First-principles data

With RPBE//rev-vdW-DF2, we obtain for NO adlayer on the Ni/Si-terminated NiSi(111) surface (1.16 nm² cell) (remark: not checked against measurements; the surface itself rearranges) an average adsorption energy per adsorbate at a coverage of 3.5 nm⁻² (negative if bound) of -1.97 eV, an average adsorption energy per adsorbate at a coverage of 4.3 nm⁻² (negative if bound) of -1.89 eV, an average adsorption energy per adsorbate at a coverage of 5.2 nm⁻² (negative if bound) of -1.69 eV, an average adsorption energy per adsorbate at a coverage of 6.9 nm⁻² (negative if bound) of -1.43 eV and an average adsorption energy per adsorbate at a coverage of 8.6 nm⁻² (negative if bound) of -1.23 eV. Calculations on AlF/Mo(111) (1.2 nm² cell) with r2SCAN+rVV10//rev-vdW-DF2 (remark: not checked against measurements) yield an average adsorption energy per adsorbate at a coverage of 13.3 nm⁻² (negative if bound) of -3.49 eV. Calculations on a layer of adsorbed NO on silicon-terminated NbSi2 (10-12) (1.53 nm² cell) with rev-vdW-DF2 (remark: not checked against measurements; the surface itself rearranges; at best metastable in rev-vdW-DF2) yield an average adsorption energy per adsorbate at a coverage of 0.7 nm⁻² (negative if bound) of -2.81 eV, an average adsorption energy per adsorbate at a coverage of 2.6 nm⁻² (negative if bound) of -2.65 eV, an average adsorption energy per adsorbate at a coverage of 7.2 nm⁻² (negative if bound) of -2.42 eV, an average adsorption energy per adsorbate at a coverage of 7.8 nm⁻² (negative if bound) of -2.34 eV, an average adsorption energy per adsorbate at a coverage of 9.8 nm⁻² (negative if bound) of -2.15 eV and an average adsorption energy per adsorbate at a coverage of 10.4 nm⁻² (negative if bound) of -1.99 eV. With r2SCAN+rVV10//rev-vdW-DF2, we obtain for a PF3 adlayer on the Si-terminated PtSi(011) surface (axes b < a < c) (1.58 nm² cell) (remark: not checked against measurements; lies above a mixture of thinner and denser layers in rev-vdW-DF2) an average adsorption energy per adsorbate at a coverage of 1.3 nm⁻² (negative if bound) of -0.69 eV, an average adsorption energy per adsorbate at a coverage of 1.9 nm⁻² (negative if bound) of -0.69 eV, an average adsorption energy per adsorbate at a coverage of 2.5 nm⁻² (negative if bound) of -0.78 eV, an average adsorption energy per adsorbate at a coverage of 3.2 nm⁻² (negative if bound) of -0.78 eV, an average adsorption energy per adsorbate at a coverage of 3.8 nm⁻² (negative if bound) of -0.83 eV and an average adsorption energy per adsorbate at a coverage of 4.4 nm⁻² (negative if bound) of -0.78 eV. With rev-vdW-DF2, we obtain for CH3 adlayer on the Co/Si-terminated CoSi(100) surface (1.17 nm² cell) (remark: not checked against measurements; the surface itself rearranges; lies above a mixture of thinner and denser layers in rev-vdW-DF2) an average adsorption energy per adsorbate at a coverage of 12.8 nm⁻² (negative if bound) of -1.15 eV. Calculations on PF3/Co(0001) (0.85 nm² cell) with r2SCAN+rVV10//rev-vdW-DF2 (remark: not checked against measurements) yield an average adsorption energy per adsorbate at a coverage of 1.2 nm⁻² (negative if bound) of -1.77 eV, an average adsorption energy per adsorbate at a coverage of 2.4 nm⁻² (negative if bound) of -1.80 eV, an average adsorption energy per adsorbate at a coverage of 3.5 nm⁻² (negative if bound) of -1.82 eV and an average adsorption energy per adsorbate at a coverage of 4.7 nm⁻² (negative if bound) of -1.84 eV. With rev-vdW-DF2, we obtain for an adlayer of NO on Al-terminated θ-CuAl2(001) (1.46 nm² cell) (remark: not checked against measurements; the surface itself rearranges) an average adsorption energy per adsorbate at a coverage of 5.5 nm⁻² (negative if bound) of -3.96 eV and an average adsorption energy per adsorbate at a coverage of 6.8 nm⁻² (negative if bound) of -3.82 eV. With RPBE//rev-vdW-DF2, we obtain for an adlayer of cymene on Ru(10-15) (1.69 nm² cell, cymene: p-cymene) (remark: not checked against measurements) an average adsorption energy per adsorbate at a coverage of 0.6 nm⁻² (negative if bound) of -0.71 eV, an average adsorption energy per adsorbate at a coverage of 1.2 nm⁻² (negative if bound) of -0.44 eV, an average adsorption energy per adsorbate at a coverage of 1.8 nm⁻² (negative if bound) of 0.03 eV and an average adsorption energy per adsorbate at a coverage of 2.4 nm⁻² (negative if bound) of 0.77 eV. With r2SCAN+rVV10//rev-vdW-DF2, we obtain for NO adlayer on the Al/Co-terminated CoAl(110) surface (0.91 nm² cell) (remark: not checked against measurements; lies above a mixture of thinner and denser layers in rev-vdW-DF2; the slab's lower magnetic state isn't used) an average adsorption energy per adsorbate at a coverage of 16.5 nm⁻² (negative if bound) of -1.56 eV. Calculations on Ir(211) carrying a 1,3-cyclohexadiene adlayer (1.82 nm² cell, chd: 1,3-cyclohexadiene) with rev-vdW-DF2 (remark: not checked against measurements; a forced packing, past saturation) yield an average adsorption energy per adsorbate at a coverage of 4.4 nm⁻² (negative if bound) of -1.02 eV. Calculations on an adlayer of chd on Al-terminated RuAl(100) (1.07 nm² cell, chd: 1,3-cyclohexadiene) with rev-vdW-DF2 (remark: not checked against measurements; at best metastable in rev-vdW-DF2; a forced packing, past saturation) yield an average adsorption energy per adsorbate at a coverage of 4.7 nm⁻² (negative if bound) of 0.03 eV. Calculations on AlCl/W(110) (1.14 nm² cell) with optB88-vdW//rev-vdW-DF2 (remark: not checked against measurements; a forced packing, past saturation) yield an average adsorption energy per adsorbate at a coverage of 13.2 nm⁻² (negative if bound) of -2.16 eV. With r2SCAN+rVV10//rev-vdW-DF2, we obtain for a layer of adsorbed NO on silicon-terminated TiSi2 (111) with the C54 structure (Strukturbericht) (1.36 nm² cell) (remark: not checked against measurements; the surface itself rearranges; at best metastable in rev-vdW-DF2; lies above a mixture of thinner and denser layers in rev-vdW-DF2; may be too high, as it was run without spin) an average adsorption energy per adsorbate at a coverage of 7.3 nm⁻² (negative if bound) of -2.23 eV. With optB88-vdW//rev-vdW-DF2, we obtain for an adlayer of AlF on Rh(111) (1.01 nm² cell) (remark: not checked against measurements) an average adsorption energy per adsorbate at a coverage of 15.9 nm⁻² (negative if bound) of -2.74 eV. With r2SCAN+rVV10//rev-vdW-DF2, we obtain for an adlayer of N(CH3)3 on Al-terminated Al3Ti(110) (1.4 nm² cell) (remark: not checked against measurements; at best metastable in rev-vdW-DF2) an average adsorption energy per adsorbate at a coverage of 2.9 nm⁻² (negative if bound) of -0.83 eV. Calculations on the NH3 adlayer on the N-terminated ε-TaN(10-11) surface (1.12 nm² cell) with RPBE//rev-vdW-DF2 (remark: not checked against measurements; the program warned about an electronic state) yield an average adsorption energy per adsorbate at a coverage of 7.1 nm⁻² (negative if bound) of -0.29 eV. With optB88-vdW//rev-vdW-DF2, we obtain for an adlayer of iPr-dad on Al/Ni-terminated NiAl(110) (1.64 nm² cell, iPr-dad: 1,4-diisopropyl-1,4-diazabutadiene) (remark: not checked against measurements; at best metastable in rev-vdW-DF2; a forced packing, past saturation) an average adsorption energy per adsorbate at a coverage of 3.0 nm⁻² (negative if bound) of -0.43 eV. With optB88-vdW//rev-vdW-DF2, we obtain for the CH3 adsorbate layer on the Si termination of HfSi(210) (axis convention b < c < a) (1.07 nm² cell) (remark: not checked against measurements) an average adsorption energy per adsorbate at a coverage of 10.3 nm⁻² (negative if bound) of -1.64 eV and an average adsorption energy per adsorbate at a coverage of 11.2 nm⁻² (negative if bound) of -1.57 eV. Calculations on C2H4 adlayer on the Al/Rh-terminated RhAl(110) surface (1.01 nm² cell) with optB88-vdW//rev-vdW-DF2 (remark: not checked against measurements) yield an average adsorption energy per adsorbate at a coverage of 1.0 nm⁻² (negative if bound) of -1.03 eV, an average adsorption energy per adsorbate at a coverage of 2.0 nm⁻² (negative if bound) of -1.05 eV, an average adsorption energy per adsorbate at a coverage of 3.0 nm⁻² (negative if bound) of -0.98 eV, an average adsorption energy per adsorbate at a coverage of 4.0 nm⁻² (negative if bound) of -0.93 eV, an average adsorption energy per adsorbate at a coverage of 4.9 nm⁻² (negative if bound) of -0.81 eV and an average adsorption energy per adsorbate at a coverage of 5.9 nm⁻² (negative if bound) of -0.77 eV. Calculations on an adsorbed NO layer on Sc/Si-terminated ScSi(010) (lattice constants c < a < b) (1.16 nm² cell) with rev-vdW-DF2 (remark: not checked against measurements; the surface itself rearranges; at best metastable in rev-vdW-DF2; the program warned about an electronic state; may be far too high, as forms that rebuild the surface were set aside) yield an average adsorption energy per adsorbate at a coverage of 8.6 nm⁻² (negative if bound) of -3.33 eV. Calculations on an adlayer of CH3 on Mo/Si-terminated tetragonal MoSi2(110) (1.25 nm² cell) with optB88-vdW//rev-vdW-DF2 (remark: not checked against measurements; the surface itself rearranges; a forced packing, past saturation) yield an average adsorption energy per adsorbate at a coverage of 11.2 nm⁻² (negative if bound) of -1.54 eV and an average adsorption energy per adsorbate at a coverage of 12.0 nm⁻² (negative if bound) of -1.32 eV. Calculations on the CH3(ads) layer on ZrSi2(021) (Si-term., c < a < b) (0.92 nm² cell) with optB88-vdW//rev-vdW-DF2 (remark: not checked against measurements; the surface itself rearranges; may be far too high, as forms that rebuild the surface were set aside) yield an average adsorption energy per adsorbate at a coverage of 9.8 nm⁻² (negative if bound) of -2.07 eV and an average adsorption energy per adsorbate at a coverage of 10.9 nm⁻² (negative if bound) of -1.94 eV. With RPBE//rev-vdW-DF2, we obtain for an adsorption layer of CH3 on the molybdenum/nitrogen-terminated (001) facet of beta-phase Mo2N (1.08 nm² cell) (remark: not checked against measurements) an average adsorption energy per adsorbate at a coverage of 9.3 nm⁻² (negative if bound) of -1.43 eV and an average adsorption energy per adsorbate at a coverage of 11.1 nm⁻² (negative if bound) of -1.02 eV. With RPBE//rev-vdW-DF2, we obtain for CH3/Ni(111) (0.85 nm² cell) (remark: not checked against measurements; the surface itself rearranges; a forced packing, past saturation) an average adsorption energy per adsorbate at a coverage of 11.8 nm⁻² (negative if bound) of -0.62 eV.